compound, space group, case, theory, result
MgZnSiAl₂, I4mm, at the lattice parameters of MgZnGaAl₂, r²SCAN, N(E) within ~0.2 eV of E_F 0.382 states/eV per atom
Hf₂FeN, R3̄m, -, MACE-MPA-0 (machine-learned potential), Hill-averaged shear modulus G_H 57.83 GPa; E_Hill 150.3 GPa; single-crystal elastic constant C11 257.6 GPa; single-crystal elastic constant C12 111.1 GPa; single-crystal elastic constant C13 64.05 GPa; single-crystal elastic constant C33 170.3 GPa